KNbO3 (space group Pm-3m), +3% biaxial strain in the (001) plane, other dimensions held
functional: PET-MAD-S 1.6+D3(BJ) (machine-learned potential)
elastic strain energy: 27.83 meV per atom
mean biaxial stress (tension positive): 11.01 GPa

Zn2SeTe (space group R3m), -2% uniaxial strain along [0001]
functional: PBEsol
calculated min. direct gap: 0.576 eV
experiment: unstrained ZnSe0.5Te0.5 (alloy, F-43m): band gap = 2.12 eV

Pt₄AgLiIn₂ (space group P4/mmm)
functional: PET-OMat-S (machine-learned potential)
cell volume per atom: 17 A^3/atom

Pb₂HfSnO₆ (space group P4/mmm), at p = 5 GPa
functional: r²SCAN
relative volume variation: -2.608 %

PbSc₂B₂O₇ (space group R32)
functional: r²SCAN
cell volume per atom: 17 A^3/atom

FeMoSi2 (space group P21), +1% biaxial strain in the (001) plane
functional: PBEsol
a-axis length: 4.699 Å
length of lattice vector b: 4.669 Å
lattice constant c: 4.636 Å
D_calc: 6.792 g/cm^3
average nearest-neighbor distance: 2.334 Å
shortest Mo–neighbor distance in the first coordination shell: 2.440 Å

Na2MnFeF7 (space group Imma)
functional: PBE+U
ΔHf: -2.9 eV atom⁻¹

GeSi₃C (space group Cm)
functional: PBEsol
N(E) within ~0.2 eV of EF: 0.052 states/eV per atom